First-principles data

Task: estimate the GGA-PBEsol result for TaHfO₄ (space group #14).
Answer: average distance from the Ta site to its 6 nearest neighbors 2.032 angstrom

Task: estimate the PET-OMat-S (machine-learned potential) result for Ge3SSeTe (space group I4mm).
Answer: V/N 24.2 Å^3/atom

Task: estimate the GGA-PBEsol result for InAg₃Au (space group #160) ((0001) plane strained biaxially by +1.5%, remaining dimensions unchanged).
Answer: average of the two in-plane principal stresses (tension taken as positive) 3.010 GPa

Q: What does revPBE give for RbOH (space group #63) ((001) biaxial strain, ε = -2%) (remark: doubtful: it relaxed to a cell whose proportions differ from the given one's by over 8%)?
A: The wavenumber of the lowest-lying optical phonon at the Brillouin zone centre (negative if imaginary) is 52.64 cm⁻¹.